{"compound": "amorphous SiO2 with 4.1 OH per nm²", "system": "C atom (in a molecule with no bond to the surface; bonded to 3 H and Si; one of 3 alike) of intact adsorbed trimethyl(pyrrolidino)silane, coverage 0.69 per nm²", "method": "PBEsol ΔSCF on r2SCAN+rVV10 geometries", "remark": "its lab check passed, but had no case like this; one small patch, and a learned potential made the glass; the surface is metastable, as it has a lower form; at best metastable, as a reacted form is lower", "C 1s core ionization energy (relative to the vacuum level of the surface with no adsorbate, calibrated using one experimental peak) [eV]": 290.06}
{"compound": "Si(100)-(2×1) with the dangling bond of every dimer atom saturated by one H", "system": "C atom (in C6H19AlN3; bonded to 3 H and N; C-N 1.45 Å; one of 4 alike) of reacted Al(NMe2)3 (turned into C6H19AlN3 (with H from the slab, on Si)), coverage 0.85 per nm²", "method": "r2SCAN ΔSCF on r2SCAN+rVV10 geometries", "remark": "its lab check passed, but had no case like this; other products may be lower", "C 1s core ionization energy (relative to the vacuum level of the surface with no adsorbate, calibrated using one experimental peak) [eV]": 290.19}
{"compound": "clean (0001) surface of ruthenium", "system": "C atom (bonded to H and 2 C, and to 2 Ru of the surface; one of 2 alike) of intact adsorbed Pt(MeCp)Me3, coverage 0.99 per nm²", "method": "PBEsol ΔSCF on r2SCAN+rVV10 geometries", "remark": "its lab check passed, but had no case like this; partly dissociated, with a bond stretched by over 18%; at best metastable, as a reacted form is lower", "BE(C 1s) relative to the Fermi edge with single-line experimental calibration [eV]": 284.68}
{"compound": "bare (-111) surface of monoclinic HfO₂", "system": "C atom (in C4H10N; bonded to N and 3 C) of reacted SiH2(NHtBu)2 (split into C4H12NSi (on Hf and O) and C4H10N (on Hf)), coverage 0.76 per nm²", "method": "HSE06 ΔSCF on r2SCAN+rVV10 geometries", "remark": "its lab check passed, but had no case like this; other products may be lower", "C 1s core ionization energy (relative to the vacuum level of the surface with no adsorbate, calibrated using one experimental peak) [eV]": 290.95}
{"compound": "bare Mo(110)", "system": "C atom (bonded to 2 H and 2 C; one of 2 alike) of intact adsorbed BuOH, coverage 0.89 per nm²", "method": "r2SCAN ΔSCF on r2SCAN+rVV10 geometries", "remark": "its lab check passed, but had no case like this", "BE(C 1s) relative to the Fermi edge with single-line experimental calibration [eV]": 285.18}
{"compound": "clean α-Al₂O₃(0001) surface", "system": "C atom (bonded to 3 H and C; one of 4 alike) of intact adsorbed SiH3(NiPr2), coverage 0.73 per nm²", "method": "PBEsol ΔSCF on r2SCAN+rVV10 geometries", "remark": "its lab check passed, but had no case like this; at best metastable, as a reacted form is lower", "C 1s core ionization energy (relative to the vacuum level of the surface with no adsorbate, calibrated using one experimental peak) [eV]": 289.80}